DFT results

- Sr<sub>2</sub>Sn<sub>3</sub>O<sub>8</sub> (C2/m): rigid-ion Morse (force field) volume 15.2 Å³/atom
- WMoS<sub>3</sub>Se, neutral vacancy on the Se sublattice in a sheet, 36-atom cell, from the pure elements: r²SCAN+SOC (remark: doubtful: it includes the strain energy of another functional's geometry) defect formation energy 2.42 eV
- Cs<sub>3</sub>SO<sub>4</sub>F (P-43m), Se substituting for F, 1 in 4: mBEEF net spin moment of the cell 1 μB
- Ca<sub>3</sub>ZnAl<sub>3</sub>Ge<sub>2</sub> (10-10) surface (P-62m), 12.1 Å film: GGA-PBEsol surface energy 0.99 J/m2